With MS2, we obtain for AgMg4Zn [Cmmm] (remark: doubtful: it includes the strain energy of another functional's geometry) an energy of mixing from AgZn5 and AgMg5 in the P-62m structure of -17.69 meV/atom.